According to PBE+U, a sheet of TiOCl has a vacuum work function of 5.1 eV. According to DFT (r2SCAN), a sheet of C (-1.2% biaxial strain in its plane) (remark: doubtful) has a vacuum work function of 4.2 eV. At the DFT-PBE level, a sheet of WVS2Te2 (remark: doubtful) shows a vacuum work function of 4.6 eV. At the DFT-PBEsol level, a sheet of HfZrSe2Te2 (-1.5% biaxial strain in its plane) (remark: doubtful) shows a vacuum work function of 4.8 eV. At the DFT (r2SCAN) level, a sheet of ReSeTe (on the lattice of WSeTe) (remark: doubtful) shows a vacuum work function of 3.8 eV. At the DFT-PBEsol level, a sheet of WMoReS6 (+2.4% uniaxial strain in its plane, at right angles to a shortest lattice vector, other dimensions held) shows a vacuum work function of 4.3 eV. At the vdW-DF-cx level, a sheet of TaRe2S5Se (remark: doubtful) shows a vacuum work function of 4.7 eV. According to DFT (r2SCAN), a sheet of HfSnS2Te2 (+3% uniaxial strain in its plane, at right angles to a shortest lattice vector) (remark: doubtful) has a vacuum work function of 5.5 eV. At the DFT (r2SCAN) level, a sheet of ordered ZrTe1.5Se0.5 shows a vacuum work function of 5.0 eV. According to HSE03, a sheet of WHfSe4 (remark: doubtful: this k-mesh is coarse for a metal) has a vacuum work function of 5.8 eV. According to DFT (r2SCAN), a sheet of MoReSe4 has a vacuum work function of 4.5 eV. According to DFT-PBEsol, a sheet of VWSe4 (+1% biaxial strain in its plane) has a vacuum work function of 5.4 eV.